Simulation summary

compound & space group & case & method & result \\
\hline
tetragonal Li2BaSiS4 & I-42m, tetragonal & - & HISS & theoretical lowest direct band-gap energy E_dir 4.128 eV \\
tetragonal Fr2WOCl5 & I4mm, tetragonal & external pressure of 4 GPa & PET-MAD-S 1.6 (machine-learned potential) & volume 25.6 Å3/atom \\
WN & Fm-3m & - & OFR2 & DOS near E_F (about ±0.2 eV) 0.667 states/eV per atom; Fermi-surface average of v_F 8.012 10⁵ m/s; energy relative to the WC-type phase 449.9 meV per atom \\
hexagonal intermetallic VCrIr3Mn3 & P-6m2, hexagonal & -2% [11-20] uniaxial strain & PBEsol & mean ε_trans 0.549 % \\
monoclinic Cu2HgSnSe3Te & Cm, monoclinic & -1.5% (010) biaxial strain & LDA & volume 25.0 Å3/atom \\
ZnSiN2 & I-42d & at 15 GPa & r2SCAN & a-axis lattice constant 4.351 Å; c 8.134 Å; density 5.240 g cm⁻³; average distance from each atom to its closest neighbor 1.786 Å; mean distance between the zinc site and the 4 closest atoms 1.989 Å \\
Zn2SSe & P-4m2 & at 3 GPa & SCAN & volume 20.1 Å3/atom \\
hexagonal CrN (chromium(III) nitride) & P6_3mc, hexagonal & - & BLYP & DOS near E_F (about ±0.4 eV) 0.621 states/eV per atom \\
SrV2PdO8 & P-3 & - & vdW-DF-cx & volume 12.9 Å3/atom \\
Ti5Pd & Cmmm & - & HSE03 & DOS near E_F (about ±0.2 eV) 0.951 states/eV per atom \\
rhombohedral Zr3S5Se & R3, rhombohedral & - & LDA & volume 21.6 Å3/atom \\
rhombohedral ordered ScSi0.5Ge0.5Se3 & R3, rhombohedral & (0001) in-plane biaxial strain of -4.5%, no out-of-plane cell relaxation & HSE06+D3(BJ) & theoretical E_g 1.32 eV \\